Relaxed structures from a DFT study of W on Hf's site near the interface of amorphous HfO2 on amorphous SiO2

They can include metastable forms and reference structures, such as a clean host or a free molecule. Learned potentials proposed many of the starting structures, and made any amorphous part.

A periodic cell (Hf39O150Si35W, charge -2), relaxed in r2SCAN:
225
Lattice="11 0 0 0 11 0 0 0 24.3671" pbc="T T T"
O 7.027 3.715 0.017
Hf 8.065 7.355 0.135
O 5.365 10.116 0.083
Si 7.96 2.384 0.173
W 3.296 10.643 0.28
O 1.182 3.333 0.517
O 6.976 1.288 0.91
Hf 4.404 7.577 0.881
O 0.933 8.562 0.881
O 9.279 2.803 1.062
Hf 10.609 4.59 1.144
O 1.618 0.39 1.201
O 6.331 7.929 1.264
O 9.036 8.71 1.402
Hf 7.215 10.043 1.447
O 8.713 5.815 1.465
Hf 10.839 10.515 1.48
O 4.032 0.858 1.811
O 8.951 0.165 1.946
Hf 2.355 2.157 1.935
O 3.35 9.146 1.868
O 0.662 5.883 2.24
O 3.448 6.648 2.419
O 4.186 3.372 2.514
Hf 5.642 1.915 2.658
O 0.058 1.275 2.941
O 7.331 3.049 2.935
Hf 1.587 7.737 2.927
O 5.799 10.756 2.908
Hf 9.17 1.879 3.084
O 0.125 9.261 3.096
O 9.8 4.125 3.218
Hf 7.906 4.983 3.168
O 1.448 3.434 3.3
O 7.516 9.152 3.314
Hf 9.316 8.318 3.393
Hf 3.674 10.421 3.404
Hf 4.018 5.107 3.645
O 5.989 5.535 3.609
O 2.537 1.013 3.831
O 8.108 0.603 4.344
Hf 0.423 5.011 4.266
O 8.327 6.678 4.33
O 10.9 7.108 4.318
O 2.703 8.708 4.388
O 5.401 1.65 4.629
O 2.223 5.923 4.575
Hf 6.597 10.126 4.819
Hf 1.089 1.948 4.866
O 9.95 2.287 5.138
O 4.595 10.174 5.175
O 3.891 3.856 5.299
O 9.262 9.102 5.325
O 7.624 4.415 5.435
O 6.1 8.188 5.409
O 4.487 6.266 5.547
O 0.261 0.152 5.643
Hf 6.549 6.242 5.632
O 1.261 3.821 5.764
Hf 9.175 0.32 6.027
O 10.186 5.274 5.976
Hf 4.056 8.343 6.037
Hf 9.825 7.277 6.135
Hf 4.443 2.167 6.279
O 2.416 1.599 6.546
Hf 9.08 3.601 6.513
Hf 2.73 5.123 6.516
O 7.27 10.632 6.676
O 8.051 6.777 7.036
O 8.364 1.816 7.133
O 0.428 8.013 7.111
Hf 0.796 10.057 7.165
O 2.741 9.675 7.31
O 3.124 6.992 7.404
O 4.871 0.531 7.508
O 5.899 2.854 7.572
O 9.788 10.309 7.739
O 5.046 8.714 7.841
O 3.401 3.659 7.918
O 0.003 3.007 7.996
O 1.229 5.48 8.004
O 5.806 5.742 8.062
Hf 6.761 0.949 8.186
Hf 1.829 2.208 8.406
O 8.805 4.224 8.441
O 0.894 0.413 8.653
Hf 1.655 7.388 8.748
Hf 7.779 5.995 8.9
Hf 3.997 10.303 8.884
Hf 5.097 3.978 9.186
Hf 10.817 4.595 9.203
O 9.758 6.448 9.296
Hf 4.895 7.345 9.276
O 3.308 1.243 9.469
O 8.419 1.074 9.63
O 3.171 8.452 9.636
O 0.401 8.904 9.585
O 6.083 10.404 9.56
Hf 10.1 10.752 9.697
O 6.928 7.56 9.786
O 3.782 5.764 9.893
O 5.949 2.163 10.031
O 6.874 4.58 10.154
O 1.387 3.521 10.255
Hf 7.966 2.865 10.544
O 1.069 6.254 10.48
O 9.048 9.23 10.639
O 9.828 3.658 10.871
Hf 10.403 7.636 10.888
Hf 7.041 9.325 10.95
O 3.99 3.612 10.981
O 10.825 0.869 11.115
O 3.88 10.551 11.231
Hf 4.199 1.636 11.327
O 5.121 8.293 11.273
Hf 2.588 5.04 11.392
Hf 0.282 2.587 11.84
O 8.995 6.613 11.966
Si 4.176 9.276 12.169
O 7.318 10.844 12.161
O 2.374 1.856 12.304
O 7.826 2.396 12.417
O 0.358 7.912 12.574
O 5.403 1.526 12.885
O 1.001 4.331 12.947
Si 6.968 1.151 13.029
O 3.467 5.875 12.978
O 7.263 8.202 12.997
O 2.926 8.67 12.999
Si 8.407 7.072 13.369
O 5.194 9.724 13.391
O 0.323 1.892 13.742
Si 1.851 1.417 13.803
O 1.987 10.847 14.003
Si 0.068 7.616 14.119
Si 6.144 8.662 14.138
O 7.719 5.904 14.25
O 9.62 4.155 14.269
Si 4.302 6.029 14.34
O 9.471 7.837 14.337
Si 0.224 4.554 14.39
O 5.337 7.297 14.39
Si 2.327 9.336 14.362
O 7.402 0.896 14.577
O 5.068 4.611 14.589
O 0.409 6.136 14.635
O 2.791 2.175 14.861
O 1.004 8.631 14.95
Si 8.412 4.768 15.181
O 7 9.376 15.318
O 3.427 9.299 15.549
O 3.448 6.282 15.717
O 7.215 3.822 15.774
O 0.692 3.867 15.781
Si 7.624 10.845 15.763
Si 5.593 3.92 15.962
O 4.931 2.465 16.265
O 9.174 10.89 16.277
Si 3.379 2.011 16.352
O 9.178 5.411 16.452
O 3.089 0.52 16.868
O 0.274 1.426 16.85
Si 3.364 9.951 17.025
O 6.808 0.286 17.083
Si 0.865 2.944 17.089
O 5.043 4.834 17.205
Si 4.179 6.221 17.173
O 2.47 2.921 17.344
O 5.301 7.364 17.415
Si 9.975 0.656 17.475
O 4.754 9.857 17.759
O 2.346 9.103 17.943
Si 8.938 5.723 18.014
O 9.111 1.831 18.219
O 7.61 6.565 18.159
Si 6.161 10.381 18.239
O 3.065 6.51 18.311
O 0.129 3.484 18.436
O 10.189 6.545 18.591
Si 6.425 7.521 18.576
O 7.008 9.035 18.552
O 10.348 10.614 18.658
O 8.688 4.35 18.818
Si 2.597 7.912 19.03
Si 9.67 3.105 19.067
O 5.965 0.244 19.564
O 1.22 7.66 19.761
O 5.88 7.087 20.035
Si 10.692 7.254 19.951
O 3.672 8.4 20.142
Si 9.884 10.218 20.177
O 9.855 8.606 20.256
O 8.396 10.76 20.488
O 9.69 2.84 20.672
Si 6.996 0.515 20.766
O 7.211 2.105 20.798
Si 4.723 7.581 21.079
O 10.592 6.214 21.18
O 10.904 10.887 21.232
Si 8.372 2.853 21.634
O 3.921 6.319 21.693
O 7.847 4.337 21.97
O 6.318 0.035 22.133
O 5.454 8.549 22.156
O 1.03 1.82 22.632
O 5.226 4.256 22.558
Si 0.458 0.278 22.71
O 2.596 4.127 22.715
Si 10.73 6.653 22.748
Si 3.889 5.146 22.842
O 1.067 7.583 22.844
O 8.543 2.045 23.04
O 1.716 10.225 23.016
Si 6.699 4.658 23.089
O 9.447 7.506 23.139
Si 6.106 9.737 23.058
Si 1.992 2.821 23.501
O 6.795 6.192 23.487
O 10.755 5.357 23.724
O 3.331 8.524 23.796
Si 1.709 8.725 23.812
O 7.521 9.307 23.75
O 10.439 10.966 23.897
O 3.134 1.936 24.208
O 3.996 5.859 24.276

A periodic cell (Hf39O150Si35W, charge -1, net moment 1 μB), relaxed in r2SCAN:
225
Lattice="11 0 0 0 11 0 0 0 24.3671" pbc="T T T"
O 7.037 3.676 0.067
Hf 8.082 7.316 0.126
O 5.328 10.027 0.056
Si 7.979 2.348 0.179
O 0.762 8.722 0.445
W 3.412 10.74 0.401
O 1.168 3.231 0.534
Hf 4.367 7.651 0.835
O 7.017 1.236 0.936
O 9.301 2.772 1.064
Hf 10.614 4.574 1.136
O 6.305 7.917 1.243
Hf 10.844 10.348 1.249
O 1.631 0.273 1.266
O 9.042 8.685 1.386
O 8.735 5.788 1.468
Hf 7.26 10.028 1.467
O 3.398 9.205 1.915
O 9.049 0.11 1.953
O 3.992 0.946 1.952
Hf 2.224 2.095 2.031
O 0.668 5.876 2.246
O 3.492 6.689 2.422
O 4.266 3.422 2.526
Hf 5.684 1.956 2.706
O 0.196 1.479 2.942
O 0.248 9.117 2.933
O 5.827 10.758 2.92
O 7.407 3.021 2.975
Hf 9.255 1.855 3.066
O 9.846 4.119 3.22
Hf 7.936 4.975 3.196
Hf 1.692 7.636 3.157
O 7.567 9.129 3.302
O 1.585 3.505 3.383
Hf 9.388 8.305 3.391
Hf 3.717 10.453 3.51
Hf 4.043 5.101 3.647
O 6.021 5.527 3.645
O 2.545 0.999 3.945
O 8.179 0.585 4.339
Hf 0.419 5.01 4.291
O 8.392 6.675 4.32
O 10.955 7.116 4.383
O 2.754 8.749 4.48
O 5.398 1.676 4.646
O 2.229 5.991 4.562
Hf 6.673 10.105 4.825
Hf 1.116 1.993 4.953
O 9.989 2.307 5.168
O 4.679 10.181 5.224
O 3.908 3.892 5.319
O 9.317 9.107 5.298
O 7.661 4.43 5.444
O 6.159 8.183 5.434
O 4.502 6.295 5.577
O 0.291 0.168 5.666
Hf 6.564 6.232 5.664
O 1.286 3.887 5.8
O 10.2 5.297 6.003
Hf 9.205 0.348 6.055
Hf 4.129 8.364 6.116
Hf 9.842 7.296 6.182
Hf 4.455 2.2 6.32
O 2.431 1.647 6.602
Hf 9.104 3.615 6.551
Hf 2.766 5.157 6.56
O 7.302 10.648 6.681
O 8.065 6.797 7.049
O 8.377 1.834 7.147
O 0.459 8.038 7.13
Hf 0.826 10.081 7.202
O 2.775 9.713 7.339
O 3.154 7.021 7.443
O 4.89 0.557 7.527
O 5.917 2.883 7.586
O 9.806 10.318 7.75
O 3.422 3.697 7.932
O 5.085 8.743 7.887
O 0.006 3.045 7.99
O 1.254 5.507 8.021
O 5.828 5.767 8.072
Hf 6.775 0.97 8.207
Hf 1.829 2.244 8.467
O 8.806 4.251 8.464
O 0.893 0.454 8.675
Hf 1.668 7.411 8.783
Hf 7.788 6.027 8.928
Hf 4.02 10.334 8.925
Hf 5.113 4.004 9.218
Hf 10.822 4.628 9.216
O 9.783 6.489 9.266
Hf 4.902 7.363 9.321
O 3.323 1.27 9.481
O 8.429 1.106 9.643
O 0.415 8.935 9.597
O 6.1 10.44 9.585
O 3.182 8.482 9.656
Hf 10.099 10.786 9.717
O 6.937 7.589 9.809
O 3.79 5.785 9.914
O 5.959 2.195 10.041
O 6.878 4.616 10.179
O 1.385 3.539 10.262
O 1.068 6.271 10.494
Hf 7.966 2.894 10.57
O 9.052 9.266 10.655
O 9.828 3.697 10.881
Hf 10.395 7.665 10.891
O 3.987 3.636 10.995
Hf 7.046 9.351 10.985
O 10.828 0.902 11.129
O 3.883 10.575 11.241
O 5.118 8.318 11.284
Hf 4.181 1.663 11.357
Hf 2.588 5.063 11.425
Hf 0.268 2.621 11.867
O 8.959 6.637 11.92
Si 4.162 9.293 12.181
O 7.317 10.87 12.193
O 2.36 1.883 12.317
O 7.825 2.42 12.437
O 0.336 7.9 12.579
O 5.393 1.558 12.89
Si 6.955 1.182 13.05
O 1.02 4.355 12.959
O 3.483 5.902 12.985
O 7.238 8.206 12.999
O 2.895 8.685 12.98
Si 8.376 7.057 13.341
O 5.176 9.731 13.405
Si 1.833 1.429 13.816
O 0.311 1.929 13.76
O 1.934 10.854 13.968
Si 0.036 7.611 14.126
O 7.698 5.865 14.192
Si 6.133 8.674 14.155
O 9.632 4.155 14.254
O 9.435 7.806 14.323
Si 2.273 9.346 14.339
Si 0.231 4.562 14.408
Si 4.306 6.033 14.36
O 5.336 7.307 14.43
O 7.334 0.94 14.605
O 5.061 4.607 14.593
O 0.409 6.145 14.651
O 2.789 2.155 14.876
O 0.951 8.654 14.94
Si 8.404 4.757 15.153
O 7.001 9.403 15.314
O 3.367 9.304 15.522
O 3.428 6.264 15.723
O 7.212 3.816 15.765
O 0.697 3.88 15.798
Si 7.624 10.872 15.76
Si 5.589 3.903 15.962
O 9.197 10.959 16.171
O 4.933 2.442 16.264
Si 3.377 1.995 16.37
O 9.171 5.426 16.409
O 3.058 0.511 16.896
O 0.292 1.439 16.857
Si 3.347 9.938 17.005
O 6.889 0.275 17.138
Si 0.877 2.956 17.108
O 5.029 4.809 17.206
Si 4.138 6.179 17.187
Si 9.961 0.678 17.419
O 2.484 2.929 17.354
O 5.227 7.344 17.461
O 4.792 9.846 17.612
Si 8.921 5.748 17.966
O 2.374 9.075 17.958
O 7.56 6.543 18.082
O 9.122 1.85 18.198
Si 6.146 10.358 18.224
O 3.01 6.448 18.317
O 0.141 3.493 18.456
O 10.134 6.634 18.535
O 10.24 10.551 18.548
Si 6.395 7.487 18.573
O 6.96 9.003 18.577
O 8.705 4.382 18.79
Si 2.582 7.866 19.03
Si 9.666 3.124 19.055
O 5.842 0.217 19.541
O 1.201 7.632 19.765
Si 10.656 7.27 19.924
O 5.91 7.03 20.051
O 3.681 8.33 20.138
Si 9.78 10.241 20.082
O 9.881 8.644 20.301
O 8.255 10.676 20.382
Si 6.897 0.466 20.727
O 9.626 2.855 20.66
O 7.149 2.046 20.811
O 10.681 0.143 21.064
O 10.478 6.17 21.1
Si 4.723 7.493 21.064
Si 8.318 2.812 21.622
O 3.916 6.221 21.645
O 7.776 4.286 21.977
O 6.244 10.942 22.101
O 5.411 8.427 22.215
Si 0.405 0.268 22.507
O 1.427 9.985 22.496
O 1.121 1.757 22.553
O 5.188 4.211 22.678
Si 10.723 6.5 22.679
O 1.168 7.274 22.715
O 2.595 4.07 22.789
Si 3.854 5.125 22.859
O 8.511 2.013 23.035
Si 6.112 9.646 23.034
Si 6.681 4.611 23.138
O 9.523 7.426 23.183
Si 1.594 8.66 23.44
Si 2 2.73 23.515
O 6.803 6.149 23.516
O 10.712 5.202 23.656
O 7.53 9.276 23.74
O 10.465 0.075 23.79
O 3.184 8.718 23.81
O 3.13 1.83 24.247
O 3.927 5.971 24.227

A periodic cell (Hf39O150Si35W), relaxed in r2SCAN:
225
Lattice="11 0 0 0 11 0 0 0 24.3671" pbc="T T T"
O 7.049 3.68 0.067
Si 8.002 2.359 0.176
Hf 8.052 7.349 0.163
W 3.36 10.777 0.23
O 1.266 3.21 0.535
Hf 4.375 7.586 0.849
O 0.933 8.667 0.761
O 7.025 1.247 0.908
O 9.323 2.784 1.065
Hf 10.615 4.582 1.136
O 6.282 7.994 1.243
O 1.729 0.26 1.271
O 9.045 8.713 1.408
O 8.747 5.808 1.476
Hf 7.263 10.083 1.471
Hf 10.86 10.449 1.455
O 4.035 0.935 1.787
O 3.485 9.309 1.781
O 9.004 0.14 1.988
Hf 2.275 2.12 2.072
O 0.682 5.838 2.251
O 3.459 6.727 2.424
O 4.149 3.384 2.516
Hf 5.665 1.964 2.682
O 0.156 1.315 2.841
O 7.388 3.019 2.944
O 5.822 10.807 2.908
Hf 9.24 1.877 3.098
Hf 1.591 7.652 3.085
O 0.171 9.193 3.067
O 9.825 4.114 3.216
Hf 7.92 4.973 3.202
O 7.526 9.157 3.308
O 1.474 3.423 3.39
Hf 9.319 8.307 3.414
Hf 3.719 10.45 3.442
O 5.996 5.512 3.607
Hf 4.021 5.127 3.651
O 2.567 1.018 3.896
Hf 0.406 4.988 4.308
O 8.343 6.678 4.324
O 10.912 7.095 4.344
O 8.164 0.606 4.355
O 2.761 8.749 4.353
O 2.204 5.976 4.542
O 5.387 1.698 4.621
Hf 6.644 10.127 4.84
Hf 1.137 1.959 4.992
O 10.017 2.301 5.138
O 4.649 10.187 5.182
O 3.89 3.887 5.287
O 9.281 9.099 5.319
O 7.66 4.425 5.423
O 6.136 8.186 5.422
O 4.488 6.29 5.539
O 0.299 0.149 5.682
Hf 6.557 6.237 5.676
O 1.287 3.869 5.8
O 10.194 5.291 6.001
Hf 9.208 0.317 6.057
Hf 4.103 8.369 6.081
Hf 9.843 7.291 6.187
Hf 4.467 2.213 6.318
Hf 9.101 3.603 6.549
O 2.441 1.642 6.594
Hf 2.762 5.15 6.554
O 7.298 10.641 6.684
O 8.064 6.801 7.041
O 8.389 1.82 7.128
O 0.469 8.021 7.109
Hf 0.823 10.062 7.236
O 2.777 9.717 7.302
O 3.142 7.023 7.405
O 4.897 0.561 7.503
O 5.935 2.888 7.571
O 5.078 8.736 7.848
O 9.798 10.311 7.757
O 3.438 3.688 7.909
O 0.008 3.036 7.974
O 1.265 5.49 8.01
O 5.841 5.77 8.036
Hf 6.779 0.975 8.207
O 8.806 4.245 8.449
Hf 1.837 2.241 8.481
O 0.896 0.458 8.685
Hf 1.679 7.394 8.776
Hf 7.8 6.032 8.923
Hf 4.031 10.333 8.906
Hf 5.121 4.006 9.211
Hf 10.827 4.617 9.207
O 9.797 6.484 9.241
Hf 4.912 7.366 9.298
O 3.341 1.268 9.47
O 8.438 1.118 9.631
O 3.192 8.482 9.626
O 0.43 8.928 9.558
O 6.1 10.435 9.562
Hf 10.09 10.798 9.725
O 6.944 7.595 9.782
O 3.8 5.784 9.888
O 5.972 2.197 10.027
O 1.394 3.525 10.245
O 6.882 4.625 10.165
O 1.079 6.26 10.48
Hf 7.975 2.904 10.566
O 9.064 9.259 10.641
O 9.842 3.693 10.867
Hf 10.415 7.665 10.878
O 3.999 3.632 10.98
Hf 7.054 9.347 10.975
O 10.832 0.895 11.137
O 3.897 10.572 11.23
O 5.127 8.316 11.263
Hf 4.201 1.656 11.36
Hf 2.6 5.058 11.42
Hf 0.279 2.614 11.872
O 8.986 6.631 11.899
O 7.343 10.884 12.145
Si 4.184 9.293 12.174
O 2.377 1.881 12.309
O 7.845 2.43 12.43
O 0.366 7.908 12.557
O 5.426 1.551 12.886
O 1.037 4.35 12.947
Si 6.992 1.178 13.036
O 3.489 5.9 12.972
O 7.27 8.207 12.97
O 2.934 8.685 12.994
Si 8.407 7.059 13.322
O 5.219 9.734 13.38
Si 1.861 1.431 13.816
O 0.332 1.912 13.755
O 1.999 10.86 13.984
Si 0.073 7.62 14.109
Si 6.163 8.665 14.133
O 9.651 4.168 14.24
O 7.72 5.875 14.176
Si 4.321 6.037 14.345
O 9.469 7.811 14.298
Si 0.25 4.571 14.4
O 5.357 7.304 14.388
Si 2.324 9.349 14.358
O 7.426 0.903 14.571
O 5.071 4.611 14.579
O 0.441 6.152 14.633
O 2.804 2.183 14.868
O 0.988 8.658 14.929
Si 8.417 4.762 15.138
O 7.032 9.375 15.3
O 3.416 9.302 15.549
O 7.226 3.814 15.736
O 3.462 6.29 15.716
O 0.704 3.879 15.788
Si 7.646 10.845 15.752
Si 5.606 3.916 15.949
O 4.945 2.463 16.262
O 9.193 10.891 16.265
Si 3.393 2.014 16.362
O 9.163 5.429 16.407
O 0.288 1.433 16.85
O 3.093 0.522 16.874
Si 3.358 9.951 17.028
O 6.813 0.28 17.06
Si 0.88 2.95 17.095
O 5.066 4.836 17.193
Si 4.194 6.218 17.171
O 2.484 2.927 17.351
O 5.312 7.365 17.416
Si 9.99 0.656 17.463
O 4.752 9.847 17.755
Si 8.943 5.72 17.974
O 2.348 9.1 17.956
O 9.121 1.818 18.222
O 7.637 6.587 18.158
Si 6.158 10.386 18.215
O 3.079 6.503 18.313
O 0.135 3.485 18.44
O 10.213 6.521 18.547
Si 6.44 7.528 18.567
O 7.005 9.049 18.564
O 10.355 10.599 18.641
O 8.685 4.347 18.779
Si 9.669 3.108 19.049
Si 2.593 7.898 19.027
O 5.964 0.281 19.523
O 1.216 7.638 19.766
Si 10.683 7.23 19.913
O 5.898 7.081 20.031
Si 9.862 10.186 20.137
O 3.659 8.372 20.166
O 9.832 8.575 20.227
O 8.39 10.758 20.472
Si 6.991 0.516 20.727
O 9.673 2.856 20.663
O 7.192 2.103 20.834
O 10.545 6.187 21.149
Si 4.722 7.529 21.058
O 10.876 10.828 21.228
Si 8.371 2.855 21.636
O 3.933 6.248 21.662
O 7.847 4.333 22.017
O 6.288 10.976 22.072
O 5.433 8.464 22.201
O 0.931 1.839 22.584
O 5.23 4.215 22.641
Si 0.41 0.284 22.674
O 2.635 4.035 22.747
Si 10.707 6.608 22.708
O 1.046 7.563 22.748
Si 3.888 5.112 22.838
O 8.569 2.038 23.041
Si 6.105 9.697 23.01
O 1.718 10.275 23.016
Si 6.707 4.629 23.145
O 9.434 7.447 23.17
Si 1.975 2.731 23.457
O 6.771 6.159 23.577
O 10.811 5.329 23.712
Si 1.658 8.716 23.686
O 3.279 8.625 23.799
O 7.487 9.332 23.783
O 10.45 10.992 23.916
O 3.098 1.642 23.955
O 3.922 5.898 24.241
O 5.245 10.178 24.335

A periodic cell (Hf39O150Si35W), relaxed in r2SCAN:
225
Lattice="11 0 0 0 11 0 0 0 24.3671" pbc="T T T"
O 6.989 3.611 0.096
Si 7.988 2.331 0.198
Hf 7.888 7.325 0.235
W 3.38 10.959 0.294
O 1.138 3.32 0.541
Hf 4.307 7.403 0.821
O 7.024 1.2 0.929
O 1.017 8.631 0.912
O 9.287 2.781 1.101
Hf 10.533 4.624 1.149
O 6.174 8.063 1.222
O 1.759 0.317 1.289
O 8.99 8.68 1.416
O 8.635 5.835 1.545
Hf 7.323 10.097 1.537
Hf 10.903 10.495 1.526
O 3.523 9.263 1.685
O 4.081 0.97 1.842
O 9.039 0.142 2.004
Hf 2.354 2.25 2.044
O 0.627 5.861 2.256
O 3.386 6.667 2.432
O 4.168 3.396 2.583
Hf 5.682 1.968 2.758
O 0.144 1.309 2.882
O 5.832 10.797 2.911
O 7.383 3.024 2.986
Hf 1.539 7.679 3.013
Hf 9.237 1.895 3.13
O 0.114 9.23 3.109
O 9.811 4.121 3.232
Hf 7.894 4.977 3.287
O 1.489 3.462 3.378
Hf 9.298 8.289 3.429
O 7.508 9.132 3.353
Hf 3.716 10.403 3.362
Hf 4.004 5.143 3.707
O 5.982 5.53 3.654
O 2.586 1.031 3.836
O 8.145 0.599 4.35
Hf 0.402 4.999 4.321
O 10.899 7.1 4.341
O 2.734 8.735 4.296
O 8.337 6.682 4.394
O 2.19 5.963 4.592
O 5.428 1.678 4.683
Hf 6.607 10.121 4.865
Hf 1.146 1.934 4.952
O 10.009 2.291 5.144
O 4.607 10.165 5.142
O 3.881 3.869 5.317
O 9.278 9.099 5.332
O 7.656 4.427 5.476
O 6.109 8.179 5.452
O 4.468 6.281 5.564
O 0.292 0.142 5.669
O 1.266 3.836 5.8
Hf 6.537 6.236 5.752
Hf 9.198 0.303 6.049
O 10.194 5.29 6.018
Hf 4.066 8.363 6.073
Hf 9.829 7.29 6.194
Hf 4.449 2.195 6.345
O 2.426 1.613 6.589
Hf 9.122 3.587 6.578
Hf 2.735 5.13 6.57
O 7.289 10.629 6.692
O 8.379 1.809 7.127
O 8.065 6.818 7.081
O 0.462 8.014 7.111
Hf 0.814 10.056 7.223
O 2.766 9.699 7.299
O 3.124 7.008 7.415
O 4.888 0.534 7.506
O 5.923 2.866 7.594
O 5.057 8.716 7.843
O 9.795 10.306 7.753
O 3.424 3.658 7.925
O 10.996 3.026 7.991
O 1.254 5.472 8.029
O 5.85 5.758 8.019
Hf 6.771 0.961 8.214
Hf 1.828 2.221 8.481
O 8.801 4.222 8.479
O 0.89 0.439 8.682
Hf 1.665 7.385 8.776
Hf 7.806 6.02 8.945
Hf 4.019 10.314 8.912
Hf 5.116 3.986 9.225
Hf 10.824 4.601 9.236
O 9.798 6.465 9.264
Hf 4.9 7.351 9.297
O 3.331 1.244 9.483
O 8.435 1.103 9.628
O 3.181 8.464 9.632
O 0.425 8.921 9.56
O 6.083 10.414 9.563
Hf 10.085 10.778 9.723
O 6.928 7.573 9.792
O 3.812 5.753 9.884
O 5.971 2.176 10.041
O 6.871 4.612 10.174
O 1.395 3.502 10.254
O 1.085 6.254 10.498
Hf 7.981 2.894 10.559
O 9.056 9.233 10.63
O 9.85 3.669 10.888
Hf 10.428 7.663 10.892
O 3.999 3.606 10.99
Hf 7.047 9.325 10.972
O 10.834 0.87 11.137
O 5.116 8.296 11.271
O 3.891 10.55 11.257
Hf 4.212 1.63 11.373
Hf 2.602 5.034 11.42
Hf 0.288 2.581 11.887
O 9.034 6.596 11.923
O 7.355 10.871 12.12
Si 4.193 9.275 12.201
O 2.39 1.858 12.328
O 7.854 2.419 12.422
O 0.374 7.981 12.562
O 5.444 1.524 12.898
O 1.051 4.33 12.942
O 7.286 8.168 12.944
Si 7.015 1.157 13.025
O 3.502 5.884 12.957
O 2.969 8.664 13.06
Si 8.437 7.044 13.332
O 5.254 9.713 13.388
Si 1.878 1.414 13.838
O 0.345 1.881 13.768
O 2.044 10.848 14.028
Si 0.088 7.65 14.108
Si 6.197 8.629 14.121
O 9.669 4.152 14.239
O 7.746 5.869 14.195
Si 4.331 6.018 14.33
O 9.482 7.826 14.303
Si 0.262 4.58 14.386
O 5.377 7.277 14.379
Si 2.363 9.339 14.42
O 7.505 0.86 14.538
O 5.074 4.589 14.569
O 0.446 6.165 14.584
O 2.809 2.182 14.892
O 1.012 8.652 14.965
Si 8.433 4.737 15.141
O 7.104 9.317 15.268
O 3.441 9.299 15.629
O 7.232 3.793 15.727
O 3.462 6.282 15.691
Si 7.666 10.805 15.729
O 0.737 3.924 15.782
Si 5.612 3.911 15.948
O 4.939 2.471 16.293
Si 3.387 2.013 16.39
O 9.184 5.384 16.417
O 9.171 10.884 16.355
O 0.261 1.495 16.816
O 6.699 0.22 16.938
O 3.075 0.523 16.909
Si 0.879 2.995 17.092
Si 4.195 6.23 17.146
Si 3.337 9.953 17.11
O 5.094 4.865 17.175
O 2.479 2.939 17.369
O 5.284 7.41 17.384
Si 10.015 0.692 17.493
O 4.679 9.886 17.945
Si 8.927 5.723 17.969
O 2.311 9.074 18.003
O 7.614 6.597 18.081
Si 6.152 10.399 18.195
O 9.141 1.831 18.284
O 3.08 6.482 18.292
O 0.13 3.53 18.436
O 10.184 6.541 18.541
Si 6.423 7.532 18.534
O 6.987 9.057 18.564
O 10.515 10.672 18.655
O 8.672 4.367 18.808
Si 2.579 7.849 19.048
Si 9.681 3.147 19.084
O 6.141 0.415 19.417
O 1.223 7.528 19.802
Si 10.662 7.228 19.915
O 5.881 7.031 19.98
Si 10.016 10.228 20.139
O 3.64 8.299 20.198
O 9.884 8.624 20.18
O 8.574 10.879 20.442
Si 7.145 0.586 20.641
O 9.73 2.936 20.709
O 7.271 2.17 20.844
Si 4.734 7.461 21.052
O 10.41 6.222 21.16
O 0.057 10.757 21.269
Si 8.427 2.908 21.686
O 3.994 6.191 21.722
O 6.425 10.933 21.909
O 7.87 4.364 22.112
O 5.492 8.413 22.147
O 5.228 4.102 22.58
Si 0.55 0.19 22.74
O 1.062 1.746 22.668
O 2.559 4.062 22.68
Si 10.444 6.7 22.712
O 0.686 7.752 22.804
Si 3.901 5.014 22.854
Si 6.083 9.725 22.869
O 8.602 2.045 23.072
O 9.088 7.456 23.078
Si 6.652 4.572 23.185
O 1.849 10.179 23.17
Si 1.933 2.824 23.516
O 6.621 6.087 23.686
O 3.137 8.033 23.728
O 10.609 5.451 23.753
Si 1.65 8.596 23.773
O 4.875 10.353 23.803
O 7.311 9.44 23.877
O 10.536 10.902 23.942
O 3.116 1.98 24.255
O 3.981 5.591 24.35
